Calculated properties

1. ScWB4 [P2/m, #10], (016) face: r²SCAN work function 4.48 eV
2. K8TaMo7O24 [P4/mmm, #123]: r²SCAN shear modulus 130 GPa, Young's modulus 323 GPa
3. Zr2TiGeO8 [I-42m, #121]: r²SCAN formation energy -3.08 eV/atom
4. MgGaAlO4 [Imma, #74], (110) face: r²SCAN surface energy 1.71 J/m2
5. TmCoH3 [Cmcm, #63]: r²SCAN density 8.73 g/cm³, energy above competing phases 14 meV/atom
6. BaSnGe [P2_12_12_1, #19]: r²SCAN magnetic moment 0.00 μB/atom
7. InGa4AlN6 [Pmm2, #25], carriers: holes: PBEsol, with the gap widened to HSE06's electronic permittivity with the gap widened to HSE06's 5.3, static permittivity with the gap widened to HSE06's 10.0
8. MnFeCoNiB4 [Pm, #6]: r²SCAN density 7.04 g/cm³, cohesive energy 5.53 eV/atom, states at Fermi level 0.338 per eV per atom
9. calcium titanate [R-3, #148], temperature: 300: Boltzmann equation in PET-MAD, on a structure that the potential relaxed and DFT didn't share of the lattice thermal conductivity that is tunnelling between modes at 300 K by the Boltzmann equation in a learned potential 8.83 %, share of the heat-carrying phonons' scattering that is by four-phonon collisions at 300 K by the Boltzmann equation in a learned potential 5.1 %, free path beyond which half of the heat is carried at 300 K by the Boltzmann equation in a learned potential 38.7 nm, lattice thermal conductivity along a at 300 K by the Boltzmann equation in a learned potential 8.24 W/(m K), lattice thermal conductivity along b at 300 K by the Boltzmann equation in a learned potential 8.24 W/(m K), lattice thermal conductivity along c at 300 K by the Boltzmann equation in a learned potential 7.00 W/(m K) [experiment: CaTiO3 (Pnma): thermal conductivity = 4.7 W/(m K) (298 K)]
10. MoBO3 [P-62c, #190]: r²SCAN shear modulus 57 GPa, Young's modulus 149 GPa
11. HgAs2 [P2_1/c, #14], temperature: 300: Boltzmann equation in PET-MAD, on a structure that the potential relaxed and DFT didn't mean lattice thermal conductivity at 300 K by the Boltzmann equation in a learned potential 0.51 W/(m K), mean lattice thermal conductivity with one isotope of each element at 300 K by the Boltzmann equation in a learned potential 0.51 W/(m K), mean width of the phonons, as a share of their frequency, at 300 K by the Boltzmann equation in a learned potential 4.54 %, share of the lattice thermal conductivity that is tunnelling between modes at 300 K by the Boltzmann equation in a learned potential 16.70 %, share of the heat-carrying phonons' scattering that is by four-phonon collisions at 300 K by the Boltzmann equation in a learned potential 22.4 %, free path beyond which half of the heat is carried at 300 K by the Boltzmann equation in a learned potential 22.6 nm
12. chalcopyrite ZnSiSb2, temperature: 300, bands: hse06, carriers: electrons, doping: 19: r²SCAN's bands fitted to HSE06's (with spin-orbit coupling) band gap of the bands used, in HSE06 with spin-orbit coupling 0.99 eV
13. ordered Hg0.5Cd0.5Te [Cmmm, #65], (010) face: r²SCAN+rVV10 surface energy 0.26 J/m2
14. ReIrB4 [Pmma, #51]: r²SCAN magnetic moment 0.00 μB/atom
15. ordered In0.25Al0.75As [P-43m, #215]: r²SCAN density 4.26 g/cm³, energy above competing phases 11 meV/atom, cohesive energy 3.64 eV/atom
16. VFe2Al3 [P-3m1, #164]: r²SCAN shear modulus 71 GPa, Young's modulus 180 GPa
17. La2Sc2O5 [Imma, #74]: r²SCAN volume 14.6 Å³/atom
18. La5Bi2O6 [I4/mmm]: r²SCAN, from the optical spectrum plasma energy of the free electrons 3.73 eV
19. molybdenum oxytetrafluoride [P4/n, #85], (120) face: r²SCAN surface energy 0.05 J/m2
20. L21 Ru2FeSi, (111) face: r²SCAN surface energy 3.00 J/m2
21. Cu2NiSnO4 [P2/m]: r²SCAN+U shear modulus 50 GPa, Young's modulus 135 GPa
22. Ta9Ir8AuGa2Si7 [I-4m2, #119]: r²SCAN calculated band gap 0.99 eV
23. Sc25Pt4Au21Sn21Sb4 [R3m, #160]: r²SCAN+rVV10 volume 22.1 Å³/atom
24. Ca2FeNbO6 [R3, #146]: r²SCAN+U formation energy -2.92 eV/atom
25. yttrium tungstate [P2_1/c, #14]: r²SCAN formation energy -2.85 eV/atom [experiment: Y2W3O12 (Pbcn): formation enthalpy = -4740 kJ/mol]
26. Ta2Zn3Al14Si [R-3m, #166]: r²SCAN shear modulus 41 GPa, Young's modulus 108 GPa
27. La3RhO7 [Cmcm, #63]: HSE06 calculated least direct gap 1.24 eV, calculated band gap with spin-orbit coupling 0.99 eV
28. ZnInAlO4 [Cmcm, #63]: Boltzmann equation in r²SCAN share of the lattice thermal conductivity that is tunnelling between modes at 300 K by the Boltzmann equation in r2SCAN 2.00 %, ratio of the best direction's lattice thermal conductivity to the worst's at 300 K by the Boltzmann equation in r2SCAN 1.45, lattice thermal conductivity in its worst direction at 300 K by the Boltzmann equation in r2SCAN 14.29 W/(m K), mean width of the phonons, as a share of their frequency, in r2SCAN at 300 K 1.5 %, mean lattice thermal conductivity at 300 K by the Boltzmann equation in r2SCAN 17.09 W/(m K)
29. MgHg5S6 [C2, #5], (11-1) face: r²SCAN surface energy 0.30 J/m2
30. AgAuZn2 [P21]: r²SCAN root-mean-square Fermi velocity 10.88 10⁵ m/s, plasma frequency along a 7.00 eV, plasma frequency along b 6.89 eV, plasma frequency along c 7.13 eV
31. Gd2FeIrB4 [P2_1/m, #11]: r²SCAN+rVV10 volume 12.3 Å³/atom
32. ZnBe3Se4 [P6_3mc, #186]: r²SCAN bulk modulus 75 GPa